DFT results

Compound  Symmetry  Functional  Remark  E_f [eV atom⁻¹]
Na2FrAsO4  I-42m  r2SCAN+D3(BJ)  -  -1.8
ZrYN2  R-3m  DFT-HSE06  doubtful: it includes the strain energy of another functional's geometry  -1.9